Calculated properties

amorphous In-Ga-Zn oxide (In:Ga:Zn = 3:2:1), O atom (bonded to 3 In at 2.10 to 2.22 Å), defect-free, quenched sample 8 by DFT-r2SCAN (remark: such values missed their lab check; a learned potential made the glass) -> NQCC C_Q for ¹⁷O -4.71 MHz, electric-field-gradient (EFG) asymmetry η 0.82
ZrO2 in the amorphous state, reaction Zr-O + H2S → Zr-SH + H-O of one molecule with one Zr-O bond, at one 2.18 Å bond picked as typical, with the attacked Zr bonded to 7 O, and the leaving O to 3 Zr at angles of 102° and 103° to the bond by PBE0-D3(BJ) on r2SCAN+rVV10 geometries (remark: a learned potential made the glass; the attacked bond doesn't fully break; a higher saddle may lie on the way) -> calculated band gap Eg at Γ for the transition structure 5.64 eV
pristine am-InGaZnO4 surface, surface Ga atom (bonded to 3 O, and to N of the adsorbate; 1.1 Å below the adsorbate-free surface's top heavy atom) beside the adsorbed product of the step Hf(NMe2)3* → Hf(NMe2)2* + NMe2* (earlier: Hf(NMe2)4 dissociates at its bond to NMe2), coverage 0.86 per nm² by r2SCAN+rVV10 (remark: one small patch, and a learned potential made the glass; the product may have lower forms) -> shortest Ga–O bond length 1.82 angstrom, longest Ga–O bond length 1.92 angstrom, gallium–nitrogen bond distance to the adsorbate 1.85 angstrom
C (Fd-3m), I on C's site by G₀W₀@r2SCAN + r2SCAN relaxation energies (remark: an unsure finite-size correction; the host's gap may be too narrow; not converged with the cell's size; not checked against measurements) -> charge-state transition level (3+/2+) referenced to the VBM 1.08 eV, charge-state transition level (2+/1+) referenced to the VBM 2.18 eV